DFT results

Formula	Space group	System	Theory	Result
trigonal SnReSe4	P3m1, no. 156	at 4 GPa	rev-vdW-DF2	volume 21.7 Å3/atom
orthorhombic titanium monosilicide (TiSi)	Cmmm, no. 65	-	GGA-PBEsol	softest optical mode frequency at q = 0 (negative if unstable) 145.3 cm-1
monoclinic TiSi2O6	C2, no. 5	(001)-plane biaxial strain: -1.5%	HSEsol	calculated bandgap energy 5.97 eV
In	Pm-3m	at 1 GPa	GGA-PBE	density of states within about 0.2 eV of the Fermi energy 0.554 states/eV per atom; mean Fermi velocity ⟨v_F⟩ 13.22 10⁵ m/s; c11 81.46 GPa; c12 15.30 GPa; c44 -6.26 GPa